First-principles data

Compound & Space group & Functional & Density [g/cm^3] & Decomposition energy ΔE_d (compound minus competing phases) [meV/atom] & Atomisation energy per atom [eV atom⁻¹] \\
\hline
LiGdHg22Cd8S32 & P-42m & r2SCAN & 6.53 & 43 & 2.31 \\